HSE06 run on Cu2O in Pn-3m, Na substituting for Cu, 1 in 16 finished: lattice parameter a = 4.320 angstrom, ⟨d⟩ from the doped site to its 2 NNs = 2.141 angstrom, volumetric strain based on volume per atom = 2.514 %
r2SCAN run on tetragonal Ga3Ni2Co in P4/mmm, Fe on the Co site (Fe(Co)), 1/4 substitution finished: lattice parameter a = 2.821 angstrom, unit cell dimension c = 8.892 angstrom, ⟨d⟩ from the doped site to its 8 NNs = 2.460 angstrom, volumetric strain based on volume per atom = 0.046 %
r²SCAN+D3(BJ) run on monoclinic KH3Cu2Se2O10 in C2/m, neutral H-site vacancy (V(H)) (2-fold site), 36-atom host supercell (remark: doubtful) finished: total magnetization of the cell = 5 μB
PBEsol run on monoclinic NiCo3Cr12Nb4Ta4 in C2/m finished: V/N = 13.1 Å^3/atom
HSE06 run on orthorhombic Al3PdCa2SrGe2 in Amm2 finished: bulk modulus B0 = 65 GPa
rSCAN run on monoclinic BiAu2Pt2Ba2AsSb2 in Pm (remark: doubtful: it includes the strain energy of another functional's geometry) finished: formation enthalpy = -0.74 eV/atom
PBEsol run on rhombohedral Rh2BaSb in R-3m finished: V/N = 23.9 Å^3/atom
PBEsol run on Sr6IrRh in Amm2, neutral C interstitial, 24-atom cell, from the pure elements (remark: doubtful) finished: formation enthalpy = 0.94 eV
HSE12s run on RbHS in R3m, (11-20) surface, 7.7 Å film finished: calculated band gap = 3.78 eV
LDA run on tetragonal Al2CuZr in P4/mmm, Zn on the Al site (Zn(Al)), 1/16 substitution (remark: doubtful: it includes the strain energy of another functional's geometry) finished: substitutional energy = 0.55 eV
r2SCAN run on hexagonal Al3Ag2Sr in P6/mmm, Au on the Ag site (Au(Ag)), 1/12 substitution finished: substitutional energy = -0.88 eV
r²SCAN+rVV10 run on orthorhombic CaHOF(100) surface in Pmn21, 5.3 Å thick film finished: EA = 1.09 eV
HSE06 run on monoclinic Sn2Ni3CoY4 in Cm finished: electronic density of states near the Fermi level (within about 0.4 eV) = 0.501 states/eV per atom
LDA run on tetragonal lanthanum vanadate(100) surface in P4/nbm, 5.7 Å thick film finished: EA = 4.05 eV
HSE06 run on tetragonal Au2Pd9Pt in P4/mmm, In on the Pd site (In(Pd)) (site 2 of 4), 1/18 substitution (remark: doubtful: the cells may differ in a second way, such as a distortion that only some of them made, so their differences needn't come from the stated change) finished: electronic density of states near the Fermi level (within about 0.4 eV) = 0.811 states/eV per atom
r2SCAN run on CaMg6Cu6 in C2/m finished: lattice parameter a = 10.51 angstrom, b = 9.162 angstrom, unit cell dimension c = 5.187 angstrom
HSE06 run on triclinic CdLiCsO2(010) surface in P-1, 16.9 Å thick film finished: EA = 1.70 eV
r2SCAN run on Ti2CO, (110) film, about 8 Å thick, with Ni for the outermost Ti finished: work function φ = 5.20 eV
PET-OMat-S (machine-learned potential) run on scheelite-type europium vanadate finished: V/N = 13.1 Å^3/atom
LDA run on monoclinic AlInSe2 in Cc finished: direction-averaged hole mass mh (harmonic mean) = 0.514 mₑ
r²SCAN+SOC run on tetragonal CuIrMg4(101) surface in P4/mmm, 9.1 Å thick film finished: electronic density of states near the Fermi level (within about 0.2 eV) = 0.388 states/eV per atom
PBEsol run on tetragonal CoRh2Mo(100) surface in I4/mmm, 5.6 Å thick film finished: work function φ = 4.82 eV
PBEsol run on tetragonal Ge2C(110) surface in I41/amd, 11.0 Å thick film finished: surface formation energy = 1.25 J/m2
SevenNet-0 (machine-learned potential) run on rhombohedral Co3Fe4Mn in R-3m, neutral Fe-on-Mn antisite (Fe(Mn)), supercell size: 32 atoms, reference: pure elements finished: formation enthalpy = -0.50 eV
r2SCAN run on monoclinic Al4Ga3P6As in Cm finished: calculated largest spacing between adjacent energy levels near the Fermi level = 1.832 eV, calculated HOMO-LUMO energy gap ΔEHL = 1.832 eV
MACE-MPA-0 (machine-learned potential) run on orthorhombic Bi2GaZr3Ta2Hf in Amm2 finished: V/N = 21.3 Å^3/atom
MACE-MPA-0 (machine-learned potential) run on tetragonal Al5NiFe4(110) surface in P4/mmm, 4.0 Å thick film finished: surface formation energy = 1.64 J/m2
r2SCAN run on tetragonal Ga3NiRh2(110) surface in P4/mmm, 8.5 Å thick film finished: mean nearest-neighbour distance = 2.499 angstrom, film thickness measured between the outermost atomic centers = 6.648 angstrom, shortest interatomic distance d_min = 2.407 angstrom
SevenNet-0 (machine-learned potential) run on monoclinic SnCaK2O4 in P2/m, Cl on the O site (Cl(O)) (next to 1 Ca and 2 Sn), 1/16 substitution finished: substitutional energy = 1.42 eV
r2SCAN run on triclinic In2Sr8P in P-1, neutral Sr-site vacancy (V(Sr)) (6-fold site), 33-atom host supercell finished: electronic density of states near the Fermi level (within about 0.4 eV) = 0.807 states/eV per atom
PBEsol+DMFT run on tetragonal Au4Nb in I4/m finished: largest long-lived d-shell local moment in the paramagnetic state = 0.471 μB, maximum instantaneous local moment of a d shell = 1.845 μB, m*/m_band = 1.250
LDA run on orthorhombic Mo4Nb(010) surface in Fmmm, 4.5 Å thick film finished: electronic density of states near the Fermi level (within about 0.2 eV) = 0.907 states/eV per atom